When NaCr$_2$CmO$_8$ (I$\bar{4}$m2) is calculated with r2SCAN shifted to the HSE06 gap, the refractive index n (λ → ∞) is 2.10, the ε$_∞$ is 4.43, the n at 589 nm is 2.19, the long-wavelength birefringence is 0.111, the birefringence (λ = 589 nm) is 0.120 and the reciprocal dispersive power is 17.
When CdGaAlSe$_3$S (P1) is calculated with r2SCAN+rVV10 shifted to the HSE06 gap, the refractive index n (λ → ∞) is 2.41, the ε$_∞$ is 5.83, the n at 589 nm is 2.55, the long-wavelength birefringence is 0.031, the birefringence (λ = 589 nm) is 0.033 and the reciprocal dispersive power is 13.
We ran r2SCAN shifted to the HSE06 gap on Ba$_3$WO$_6$ (tribarium tungstate) (P1) and found that its refractive index n (λ → ∞) is 2.06, its ε$_∞$ is 4.22, its n at 589 nm is 2.11, its long-wavelength birefringence is 0.007, its birefringence (λ = 589 nm) is 0.008 and its reciprocal dispersive power is 29.
When Mg$_6$ZnMnO$_8$ (P4/mmm) is calculated with r2SCAN+U shifted to the HSE06 gap, the refractive index n (λ → ∞) is 1.80, the ε$_∞$ is 3.24, the n at 589 nm is 1.83, the long-wavelength birefringence is 0.001, the birefringence (λ = 589 nm) is 0.002 and the reciprocal dispersive power is 44.
When BaPbGeS$_4$ (P2$_1$/m) is calculated with r2SCAN+rVV10 shifted to the HSE06 gap, the refractive index n (λ → ∞) is 2.46, the ε$_∞$ is 6.07, the n at 589 nm is 2.60, the long-wavelength birefringence is 0.079, the birefringence (λ = 589 nm) is 0.077 and the reciprocal dispersive power is 14.
We ran r2SCAN shifted to the HSE06 gap on Rb2Ca2Si3O9 (Pc) and found that its refractive index n (λ → ∞) is 1.57, its ε$_∞$ is 2.47, its n at 589 nm is 1.58, its long-wavelength birefringence is 0.005, its birefringence (λ = 589 nm) is 0.005 and its reciprocal dispersive power is 65.
When Ba$_2$MnTeSe$_2$ (Pnma) is calculated with r2SCAN+rVV10 shifted to the HSE06 gap, the refractive index n (λ → ∞) is 2.40, the ε$_∞$ is 5.77, the n at 589 nm is 2.59, the long-wavelength birefringence is 0.052, the birefringence (λ = 589 nm) is 0.090 and the energy at which direct absorption first reaches 1 per micrometre is 2.82 eV.
We ran r2SCAN+U shifted to the HSE06 gap on Ba$_2$SmMoO$_6$ (P$\bar{1}$) and found that its refractive index n (λ → ∞) is 2.20, its ε$_∞$ is 4.85, its n at 589 nm is 2.28, its long-wavelength birefringence is 0.055, its birefringence (λ = 589 nm) is 0.053 and its energy at which direct absorption first reaches 1 per micrometre is 3.07 eV.
We ran r2SCAN+U shifted to the HSE06 gap on LaTiO$_3$ (lanthanum titanium trioxide) (R$\bar{3}$c) and found that its refractive index n (λ → ∞) is 2.28, its ε$_∞$ is 5.21, its n at 589 nm is 2.47, its long-wavelength birefringence is 0.066, its birefringence (λ = 589 nm) is 0.138 and its energy at which direct absorption first reaches 1 per micrometre is 2.45 eV.
We ran r2SCAN shifted to the HSE06 gap on SrSn$_4$(PO$_4$)$_6$ (R$\bar{3}$) and found that its refractive index n (λ → ∞) is 1.63, its ε$_∞$ is 2.65, its n at 589 nm is 1.64, its long-wavelength birefringence is 0.012, its birefringence (λ = 589 nm) is 0.012 and its reciprocal dispersive power is 67.
We ran r2SCAN shifted to the HSE06 gap on BaPaNbO$_6$ (P$\bar{3}$1c) and found that its refractive index n (λ → ∞) is 1.96, its ε$_∞$ is 3.85, its n at 589 nm is 2.01, its long-wavelength birefringence is 0.153, its birefringence (λ = 589 nm) is 0.169 and its reciprocal dispersive power is 30.
We ran r2SCAN shifted to the HSE06 gap + spin-orbit coupling on Rb$_2$KIrF$_6$ (Fm$\bar{3}$m) and found that its refractive index n (λ → ∞) is 1.50, its ε$_∞$ is 2.26, its n at 589 nm is 1.51, its reciprocal dispersive power is 81, its energy at which direct absorption first reaches 1 per micrometre is 8.05 eV and its theoretical onset energy in excess of the band gap E$_g$ is 3.64 eV.
When Li7CmO6 (P1) is calculated with r2SCAN shifted to the HSE06 gap, the refractive index n (λ → ∞) is 2.12, the ε$_∞$ is 4.51, the n at 589 nm is 1.88, the long-wavelength birefringence is 0.355, the birefringence (λ = 589 nm) is 0.292 and the energy at which direct absorption first reaches 1 per micrometre is 1.44 eV.
We ran r2SCAN+rVV10 shifted to the HSE06 gap on C$_7$H$_{14}$INaO$_6$ (C222$_1$) and found that its refractive index n (λ → ∞) is 1.60, its ε$_∞$ is 2.56, its n at 589 nm is 1.62, its long-wavelength birefringence is 0.022, its birefringence (λ = 589 nm) is 0.023 and its reciprocal dispersive power is 48.
When C$_{13}$H$_{13}$FN$_2$O$_3$ (P$\bar{1}$) is calculated with r2SCAN+rVV10 shifted to the HSE06 gap, the refractive index n (λ → ∞) is 1.79, the ε$_∞$ is 3.20, the n at 589 nm is 1.89, the long-wavelength birefringence is 0.579, the birefringence (λ = 589 nm) is 0.754 and the energy at which direct absorption first reaches 1 per micrometre is 3.34 eV.
We ran r2SCAN shifted to the HSE06 gap + spin-orbit coupling on Cs$_2$RbTaPo$_4$ (I$\bar{4}$2m) and found that its refractive index n (λ → ∞) is 2.44, its ε$_∞$ is 5.96, its n at 589 nm is 2.87, its long-wavelength birefringence is 0.024, its birefringence (λ = 589 nm) is 0.031 and its energy at which direct absorption first reaches 1 per micrometre is 1.40 eV.
We ran r2SCAN+rVV10 shifted to the HSE06 gap on Cs$_2$SiSeS$_2$ (C2/m) and found that its refractive index n (λ → ∞) is 1.94, its ε$_∞$ is 3.75, its n at 589 nm is 2.00, its long-wavelength birefringence is 0.117, its birefringence (λ = 589 nm) is 0.142 and its reciprocal dispersive power is 22.
We ran r2SCAN shifted to the HSE06 gap on Ag$_3$Sc$_3$TiS$_8$ (R$\bar{3}$m) and found that its refractive index n (λ → ∞) is 2.82, its ε$_∞$ is 7.95, its n at 589 nm is 3.45, its long-wavelength birefringence is 0.118, its birefringence (λ = 589 nm) is 0.161 and its energy at which direct absorption first reaches 1 per micrometre is 1.80 eV.
We ran r2SCAN+U shifted to the HSE06 gap on BiCrF6 (R-3) and found that its refractive index n (λ → ∞) is 1.64, its ε$_∞$ is 2.68, its n at 589 nm is 1.66, its long-wavelength birefringence is 0.014, its birefringence (λ = 589 nm) is 0.016 and its reciprocal dispersive power is 45.
When K$_2$Be$_3$SiAs$_4$ (C222) is calculated with r2SCAN shifted to the HSE06 gap, the refractive index n (λ → ∞) is 2.73, the ε$_∞$ is 7.47, the n at 589 nm is 2.93, the long-wavelength birefringence is 0.243, the birefringence (λ = 589 nm) is 0.246 and the energy at which direct absorption first reaches 1 per micrometre is 1.60 eV.
We ran r2SCAN+rVV10 shifted to the HSE06 gap on Sr$_5$InSe$_6$ (C2/m) and found that its refractive index n (λ → ∞) is 2.70, its ε$_∞$ is 7.31, its n at 589 nm is 2.77, its long-wavelength birefringence is 0.405, its birefringence (λ = 589 nm) is 0.096 and its energy at which direct absorption first reaches 1 per micrometre is 0.69 eV.
When CaBi$_3$O(PO$_4$)$_3$ (P2$_1$/m) is calculated with r2SCAN shifted to the HSE06 gap + spin-orbit coupling, the refractive index n (λ → ∞) is 1.95, the ε$_∞$ is 3.81, the n at 589 nm is 2.02, the long-wavelength birefringence is 0.075, the birefringence (λ = 589 nm) is 0.095 and the reciprocal dispersive power is 18.
When ScPaGe$_2$O$_8$ (I$\bar{4}$m2) is calculated with r2SCAN shifted to the HSE06 gap + spin-orbit coupling, the refractive index n (λ → ∞) is 1.96, the ε$_∞$ is 3.82, the n at 589 nm is 1.99, the long-wavelength birefringence is 0.062, the birefringence (λ = 589 nm) is 0.065 and the reciprocal dispersive power is 35.
We ran r2SCAN+rVV10 shifted to the HSE06 gap on SrCdGeSe4 (Ama2) and found that its refractive index n (λ → ∞) is 2.47, its ε$_∞$ is 6.10, its n at 589 nm is 2.65, its long-wavelength birefringence is 0.196, its birefringence (λ = 589 nm) is 0.250 and its energy at which direct absorption first reaches 1 per micrometre is 3.04 eV.
We ran r2SCAN shifted to the HSE06 gap on RbBeScO$_3$ (P2$_1$/m) and found that its refractive index n (λ → ∞) is 1.74, its ε$_∞$ is 3.04, its n at 589 nm is 1.77, its long-wavelength birefringence is 0.087, its birefringence (λ = 589 nm) is 0.092 and its reciprocal dispersive power is 46.
We ran r2SCAN shifted to the HSE06 gap on KGaP4O12 (C2/m) and found that its refractive index n (λ → ∞) is 1.53, its ε$_∞$ is 2.33, its n at 589 nm is 1.53, its long-wavelength birefringence is 0.017, its birefringence (λ = 589 nm) is 0.017 and its reciprocal dispersive power is 82.
We ran r2SCAN+U shifted to the HSE06 gap on K$_2$CrCl$_5$·H$_2$O (Pnma) and found that its refractive index n (λ → ∞) is 1.70, its ε$_∞$ is 2.88, its n at 589 nm is 1.73, its long-wavelength birefringence is 0.050, its birefringence (λ = 589 nm) is 0.055 and its reciprocal dispersive power is 31.
We ran r2SCAN+rVV10 shifted to the HSE06 gap on KAuZrTe$_3$ (P2$_1$/m) and found that its refractive index n (λ → ∞) is 3.27, its ε$_∞$ is 10.7, its n at 589 nm is 3.62, its long-wavelength birefringence is 0.562, its birefringence (λ = 589 nm) is 0.836 and its energy at which direct absorption first reaches 1 per micrometre is 0.86 eV.
When cubic BaF2 (Fm-3m) is calculated with r2SCAN shifted to the HSE06 gap, the refractive index n (λ → ∞) is 1.50, the ε$_∞$ is 2.26, the n at 589 nm is 1.51, the reciprocal dispersive power is 91, the energy at which direct absorption first reaches 1 per micrometre is 8.88 eV and the theoretical onset energy in excess of the band gap E$_g$ is 0.12 eV. In the lab, it shows a refractive index of 1.4744 (cubic, single crystal, at 589 nm, 298 K) and an electronic permittivity of 2.1.
We ran r2SCAN shifted to the HSE06 gap on CaHfGe$_2$O$_7$ (C2) and found that its refractive index n (λ → ∞) is 1.78, its ε$_∞$ is 3.18, its n at 589 nm is 1.80, its long-wavelength birefringence is 0.035, its birefringence (λ = 589 nm) is 0.037 and its reciprocal dispersive power is 52.
When LiInUBr$_6$ (P$\bar{3}$1c) is calculated with r2SCAN+U shifted to the HSE06 gap, the refractive index n (λ → ∞) is 1.93, the ε$_∞$ is 3.71, the n at 589 nm is 2.03, the long-wavelength birefringence is 0.012, the birefringence (λ = 589 nm) is 0.020 and the energy at which direct absorption first reaches 1 per micrometre is 2.37 eV.
We ran r2SCAN+rVV10 shifted to the HSE06 gap on Rb$_2$Na$_2$BaSb$_2$ (R$\bar{3}$m) and found that its refractive index n (λ → ∞) is 2.74, its ε$_∞$ is 7.48, its n at 589 nm is 3.00, its long-wavelength birefringence is 0.045, its birefringence (λ = 589 nm) is 0.241 and its energy at which direct absorption first reaches 1 per micrometre is 1.47 eV.